Simulation summary

compound, functional, remark, shortest Ta–N bond length between adsorbate and surface [angstrom], shortest bond from adsorbate Ta to surface Ta [angstrom], shortest C–N bond length between adsorbate and surface [angstrom], shortest C–Ta bond length between adsorbate and surface [angstrom], shortest H–Ta bond length between adsorbate and surface [angstrom], shortest Cl–Ta bond length between adsorbate and surface [angstrom]
Ta(CH3)3(NH2)Cl2 adsorbed on N-terminated ε-TaN(10-11), rev-vdW-DF2, "a bond is so stretched that an adsorbate may be little more than its pieces; a pose with a barely broken bond is lower; some starts fell apart, so it may be short-lived", 2.34, 2.97, 1.48, 2.26, 2.08, 2.44